Computed values

r²SCAN predicts that Ni3PO7 (R3m, #160) (remark: not the ground state; doubtful) has an a-axis lattice constant of 7.825 Å, a lattice constant c of 6.503 Å, a mass per unit volume of 4.609 g/cm³ and a mean NN distance of 1.668 Å.
MS-B86bl gives MgCd2WN4 (I-42m, #121) a conduction-band effective mass of 0.50 m0.
r²SCAN gives MgHf2O5 (Cmcm, #63) a photon energy at which the absorption coefficient reaches 10 μm⁻¹ of 6.111 eV, an optical reflectivity at a wavelength of 589 nm of 9.986 %, a real refractive index (589 nm) of 1.924, an Im(ñ) at 589 nm of 0.000, a real refractive index (193 nm) of 2.739 and an Im(ñ) at 193 nm of 0.439.
r²SCAN+rVV10 predicts that Ti2SnS3Se3 (P3m1, #156) has a density of states N(E) averaged over approximately EF ± 0.2 eV of 0.133 states/eV per atom.
TPSS gives NaGeP (R3m) a conduction-band effective mass of 0.28 m0.
r²SCAN gives β-CoAl a density of states N(E) averaged over approximately EF ± 0.2 eV of 0.382 states/eV per atom, an average Fermi velocity of 2.850 10⁵ m/s, a shear modulus (VRH average) of 132.4 GPa, a Young's modulus E in the Hill approximation of 325.1 GPa, an elastic tensor component C11 of 328.3 GPa and an elastic tensor component C12 of 134.1 GPa. Experimentally, it has a Young's modulus of 300 GPa (B2, 250 K).
PBEsol+DMFT predicts that AuPd2NiSn2 (P3m1, #156) has a long-time d-shell moment in the paramagnet (maximum over sites) of 0.052 Bohr magnetons, a largest instantaneous d-shell moment m_inst of 0.947 Bohr magnetons and a quasiparticle mass enhancement of 1.155.
MGGAC predicts that Ta5AgIn4 (P4/mmm) (at 16 GPa) has a density of states N(E) averaged over approximately EF ± 0.2 eV of 0.491 states/eV per atom.
r²SCAN predicts that Y4SeTe5 (C2/m, #12) (-1.2% (010) biaxial strain) has a cell volume per atom of 33.5 Å³/atom.
HSE06 gives CsK2MnSe4 (I-42m, #121) (uud state) (remark: doubtful) an energy relative to the ferromagnetically initialized state of -7.449 meV per Mn atom.
r²SCAN predicts that Ni3Ag2Cu2 (C2/m, #12) (remark: doubtful) has a cell volume per atom of 12.7 Å³/atom.
BEEF-vdW gives Cd2CoC10N4O8H14Cl4 (P-1, #2) a cell volume per atom of 13.1 Å³/atom.